First-principles data

When the reaction SiH3Cl(g) → SiH3* + Cl* (dissociative adsorption; SiH3 goes to the Ge atom and Cl to the Sn atom) at the two atoms of one dimer (bare Ge and bare Sn) on otherwise hydrogen-covered germanium (001)-(2×1) surface (2.56 nm² slab cell) is calculated with rev-vdW-DF2//r2SCAN+rVV10 (remark: r2SCAN+rVV10 missed its lab check on barriers; a lower path may exist), the activation barrier from the adsorbed state is 0.77 eV, the apparent activation energy (TS relative to the separated reactants) is 0.33 eV, the ΔE‡_rev is 1.44 eV and the ΔE‡_overall, largest rise from any state to a subsequent one is 0.77 eV. We ran TASK on an ordinary Ge–Ge bond with 2 extra H atoms near the GeO2/Ge(001) interface, with the GeO2 nitrided (distance from interface 2 into the Ge: 1.1 Å) (remark: one site in one model; a metastable level in HSE06; the passivant doesn't stay bonded at the defect; its depth differs with its charge; the same calculation in HSE06 missed its lab check) and found that its trap energy ET − EV for the +2/+1 transition, referenced to the Ge valence band is 0.16 eV. We ran harmonic transition-state theory on r2SCAN+rVV10//rev-vdW-DF2 on the reaction H2* + Cl* → HCl* + H* on Si/Ti-terminated Ti5Si3(0001) (remark: the same calculation in rev-vdW-DF2 missed its lab check on barriers; run without spin, with rev-vdW-DF2's change with spin added; the program warned about an electronic state; only an estimate, as no saddle converged) and found that its log10 of the forward reaction rate per site in s⁻¹ at unit coverages and 200 °C is -3.5, its log10 of the forward reaction rate per site in s⁻¹ at unit coverages and 300 °C is -0.7, its log10 of the forward reaction rate per site in s⁻¹ at unit coverages and 400 °C is 1.2 and its base-10 logarithm of the per-site reverse rate constant in s⁻¹ at 300 °C and unit coverages is 10.8. We ran r2SCAN ΔSCF on r2SCAN+rVV10 geometries on a Cl atom (bonded to 2 Ga of the surface) of reacted ZrCl4 (split into Cl3Zr (on Ga and O) and Cl (on Ga)) on β-Ga2O3 (010) surface without adsorbates (at a coverage of 0.73/nm²) (remark: not checked against measurements; the surface is metastable, as it has a lower form; other products may be lower) and found that its Cl 2p3/2 XPS chemical shift referenced to the Cl atom bonded to Zr in the free ZrCl4 molecule is -0.35 eV, its initial-state contribution to the Cl 2p3/2 core-level shift relative to Cl bonded to Zr in gas-phase ZrCl4 is 0.89 eV and its Cl 2p3/2 BE shift due to final-state effects, referenced to Cl bound to Zr in ZrCl4 vapor is -1.24 eV. When the etch step (*Ge)SiF3 + HF(g) + H2O(g) → *GeH + H2O(g) + SiF4(g) (HF breaking the last Si-Ge back bond, with H2O as the proton's relay; once the site has reacted with 2 HF) on 2×1-reconstructed Si0.5Ge0.5(100) surface, one H per dimer atom (bonded neighbors of one Si in the initial state: F (1.58 Å), F (1.59 Å), F (1.59 Å), Ge (2.37 Å), lateral cell area 1.22 nm²) is calculated with ωB97M-V//r2SCAN+rVV10 with a CCSD(T) cluster correction (remark: not checked against measurements; one random arrangement of the alloy), the co-adsorption energy of both molecules before reaction (negative if bound) is -0.76 eV, the ΔE_rxn (separated reactants → separated products) is -1.38 eV, the final-state energy before desorption, relative to the separated reactants is -1.88 eV and the energy to desorb both gaseous products is 0.50 eV. When the vacancy–Ca complex (V_Ga–Ca_Ga) in alpha-GaN (overall spin moment 2 μB when the defect charge is -2, 1 μB when it is -3) is calculated with hybrid DFT (HSE06) (remark: one charge is never the lowest (negative U); the pair isn't bound at some charges; such energies were too low in their lab check), the classical (Franck-Condon) emission energy for radiative electron capture at charge -2 is 0.55 eV, the vertical electron photoionization energy of the defect in charge state -3 is 1.67 eV, the vertical luminescence energy for valence-band hole capture, initial defect charge -3 is 1.54 eV and the E_abs for hole photoemission to the valence band from q = -2 (vertical) is 2.66 eV. When Cl trapped at a vacancy of W in WN (Pm-3m) is calculated with DFT (r2SCAN) (remark: not checked against measurements; the lowest interstitial has a host atom off its site, which may take a high barrier to reach; in the undisturbed crystal it would dissolve less, bind to vacancies much more strongly and perhaps move faster), the log10 of the vacancy-to-host-atom ratio at which half of the chlorine is trapped at 100 °C is -54.9, the log10 of the vacancy-to-host-atom ratio at which half of the chlorine is trapped at 400 °C is -30.5 and the log10 of the vacancy-to-host-atom ratio at which half of the chlorine is trapped at 800 °C is -19.3. We ran r2SCAN-D4//rev-vdW-DF2 on the sublimation Au2(C10H17N2)2(s) → Au2(C10H17N2)2(g) (C10H17N2 has SMILES CC1(C)CC2CC(C)(C)[N-]C2=N1) (molecular lattice, primitive orthorhombic, sp. gr. Pbca, Z = 4) (remark: the same calculation in rev-vdW-DF2 missed its lab check on differences between like compounds) and found that its enthalpy change on sublimation at 298 K is 147.1 kJ/mol. When F on N's site with added H near the interface of SiO2 on the polar faces of GaN (3.2 Å into the GaN from interface 1, the Ga face, (0001), of GaN against SiO2) is calculated with DFT (r2SCAN) (remark: one site in one model; one charge is only metastable; its depth differs with its charge; the same calculation in HSE06 missed its lab check), the E(+2/+1) − EV, with EV of GaN is -0.39 eV. When interstitial C near the interface of SiO2 on the polar faces of 4H-SiC (model 3) (5.0 Å into the amorphous SiO2 from interface 2, the C face, (000-1), of 4H-SiC against SiO2, bonded to 1 O + 1 Si at charge +2, bonded to 1 O + 2 Si at charge -2) is calculated with DFT (r2SCAN) (remark: one site in one model; includes a wider rearrangement of the stack; the defect moves or rebonds away from this site; the same calculation in HSE06 missed its lab check), the effective electron correlation energy, U_eff, of the defect in charge state -1 is 0.94 eV. When cleavage fracture on (11-20) planes in SiO2 (P3121) (alpha-quartz phase, O termination on both faces, corrugated cut with an interlock depth of 1.05 Å) is calculated with DFT (r2SCAN), the number of broken bonds per unit area is 8.7 per nm² and the longitudinal stiffness coefficient C_nnnn along the plane normal n is 85 GPa. When a Si atom (bonded to N and 3 C) of intact adsorbed SiMe3(NMe2) on clean Ta(110) (at a coverage of 0.81/nm²) is calculated with RPBE ΔSCF on r2SCAN+rVV10 geometries (remark: its lab check passed, but had no case like this), the Si 2p3/2 binding energy (referenced to the Fermi level, calibrated to one measured line) is 101.32 eV. We ran DFT (r2SCAN) on an O atom (neighbours Ga at 1.87 Å (which has 5 O), In at 2.08 Å (4 O), In at 2.21 Å (5 O); 1.61 Å from the defect) at an O vacancy (charge +2; the missing O was bonded to 2 In, 1 Ga and 1 Zn; nearest metals In at 2.1 Å, Ga at 2.4 Å, In at 2.7 Å, Zn at 2.7 Å and In at 3.5 Å) in amorphous indium gallium zinc oxide with an atomic ratio of In:Ga:Zn = 2:1:1 (remark: such values missed their lab check; a learned potential made the glass) and found that its ¹⁷O C_Q is 4.81 MHz and its electric-field-gradient (EFG) asymmetry η is 0.55. When a surface O atom (bonded to H and Sn, and to Zn of the adsorbate; 0.1 Å above the adsorbate-free surface's top heavy atom) beside the adsorbed product of the step O-H* + ZnEt2 → O-ZnEt* + C2H6 on rutile SnO2(110) hydroxylated to 4.7 terminal OH and 4.7 bridging OH per nm² (at a coverage of 0.78/nm²) is calculated with PBEsol ΔSCF on r2SCAN+rVV10 geometries (remark: its lab check passed, but had no case like this; the product may have lower forms), the BE(O 1s) relative to E_vac of the surface prior to adsorption (single-line experimental calibration) is 537.49 eV and the oxygen 1s core-electron binding energy shift (ΔCEBE) from the same level in the substrate is 1.54 eV. When a Pd interstitial (Pd_i) in MgAl2O4 spinel (Fd-3m) (best-case growth conditions for incorporation, μ_Pd = 0 eV with the elemental standard state as zero) is calculated with r2SCAN with HSE06 band edges (remark: a lower state may be missing; not checked against measurements), the defect formation energy ΔHD,q (q = +2, EF = EV) is 0.58 eV, the defect formation energy ΔHD,q (q = +1, EF = EV) is 3.62 eV, the defect formation energy ΔHD,q (q = 0, EF = EV) is 7.64 eV, the defect formation energy ΔHD,q (q = -1, EF = EV) is 14.39 eV, the defect formation energy ΔHD,q (q = -2, EF = EV) is 20.48 eV and the defect formation enthalpy with the Fermi energy at midgap is 7.21 eV. When Sr on Hf's site next to W on Hf's site in HfZrO4 (Pc) (an ordered alloy, in its lowest form at each charge) is calculated with hybrid DFT (HSE06) (remark: the supercell may bias an open shell's anisotropy; its two charges lie on unlike sites or axes; not checked against measurements), the CTL (-1/-2) referenced to the valence band edge, cell volume changed hydrostatically by -1.5% is 3.987 eV, the CTL (-1/-2) referenced to the valence band edge, cell volume changed hydrostatically by +1.5% is 3.889 eV, the thermodynamic transition level ε(-1/-2) relative to the valence band maximum under -2% biaxial strain in the (001) plane is 4.028 eV, the ε(-1/-2) − E_VBM under [100] uniaxial stress at -1% strain is 3.926 eV and the ε(-1/-2) − E_VBM under [100] uniaxial stress at +1% strain is 3.937 eV.